Zn-W co-doped wurtzite GaN with 12.5% Zn and 4.17% W on the cation sites, cell and ions relaxed to zero stress, one Ga40Zn6W2N48 SQS cell, single ferroelectric domain by DFT (LDA) (remark: not checked against measurements) → piezoelectric stress coefficient e33 0.86 C m⁻², piezoelectric stress coefficient e31 -0.45 C m⁻², piezoelectric stress coefficient e15 -0.27 C m⁻², e31,eff of a substrate-clamped thin film -0.70 C m⁻²